r2SCAN+D3(BJ) run on rhombohedral CIn4Cl6O (space group R3m) finished: formation energy = -0.9 eV/atom
mBEEF run on orthorhombic MnGa6 (space group Cmcm) (remark: doubtful: it includes the strain energy of another functional's geometry) finished: formation energy = 0.0 eV/atom
r²SCAN run on cubic Cr6InP (space group Pm-3) finished: formation energy = 0.2 eV/atom
r2SCAN+D3(BJ) run on trigonal TlGaSSe (space group P3m1) finished: formation energy = -0.4 eV/atom